r2SCAN meta-GGA gives Al diffusion along the Σ11 (332)[1-10] symmetric tilt grain boundary in fcc Cu (remark: this method missed its lab check) an E(substitutional Al) − E(most stable Al state there) of 0.00 eV, an energy of the Al_Cu–v_Cu pair above the most favourable Al configuration there of 0.51 eV and a relative energy of the Al interstitial or interstitialcy, referenced to the most stable Al state there of 0.76 eV.